r2SCAN on HSE06 geometries predicts that lanthanum replacing zirconium paired with an oxygen vacancy (LaZr–VO) in HfZrO4 (space group Pc) (polar orthorhombic phase, Hf and Zr in alternate (001) planes, charge 0, spin 1/2, on the O site with 1 Hf and 2 Zr at a mean 2.11 Å, about C1 symmetry, nucleus: O with 2 Zr at 2.05 to 2.28 Å and 2 Hf at 2.13 to 2.25 Å, 5.48 Å from the atom with the most spin) (remark: in a test radical the isotropic part was over 25% off the all-electron value) has a Fermi contact hyperfine coupling a_iso of ¹⁷O of -9.88 MHz and an axial component of the ¹⁷O hyperfine tensor, (A∥ − A_iso)/2 of -1.81 MHz.

r2SCAN gives a Zn atom (bonded to 5 O; to 4 O without the defect; 2.65 Å from the defect) at interstitial H (charge -1; as a hydroxyl; nearest metals Zn at 2.6 Å, Zn at 2.7 Å, In at 2.7 Å, Ga at 3.0 Å and Zn at 3.2 Å) in a-InGaZnO (In:Ga:Zn = 2:1:2) (remark: not checked against measurements; a learned potential made the glass; it may ionize in a larger cell; metals trap two of the electrons, and in HSE06 such forms are almost never as stable as charge +1; includes a lasting rearrangement of the glass; without the cell's charged background, about 0.2 eV higher per unit of positive charge; with the core hole its sign may differ) an initial-state ΔBE(Zn 1s) vs. the Zn mean in the defect-free film of -0.20 eV and a defect-induced initial-state shift in the Zn 1s binding energy of the same atom of -0.13 eV.